Si(111), with one H on each top Si atom, after adsorbing 3.5 HF per nm², removal of one surface atom as SiF2(g), 1.15 nm² cell / r2SCAN+rVV10 (remark: not checked against measurements; a rebuilt layer, which a real surface needn't reach; an upper bound) / ΔE<sub>removal</sub> at the most favorable site found, with any ligands drawn from the surface: 2.41 eV